First-principles data

* CrVTe₂I (#62): r²SCAN+rVV10 mass density 5.88 g/cm^3, ΔE vs. competing phases 81 meV per atom, cohesive energy per atom 3.56 eV/atom
* tetragonal BiCoO₃ (#99): r²SCAN+rVV10 mass density 8.17 g/cm^3, ΔE vs. competing phases 52 meV per atom, cohesive energy per atom 4.53 eV/atom
* MgIn₂Te₂I₂ (#156): r²SCAN+rVV10 mass density 5.10 g/cm^3, ΔE vs. competing phases 7 meV per atom, cohesive energy per atom 2.91 eV/atom
* SrAl₂O₄ (#182): r²SCAN+U mass density 3.49 g/cm^3, ΔE vs. competing phases 44 meV per atom